Computed values

1. monoclinic HfTi2N3 [C2/c, monoclinic]: MACE-MPA-0 (machine-learned potential) heat of formation -1.78 eV/atom
2. hexagonal ordered Sn0.25Ge0.75 [P63mc, hexagonal], neutral Ge antisite on the Sn site, 32-atom cell, Sn-rich: SevenNet-0 (machine-learned potential) E_form -0.12 eV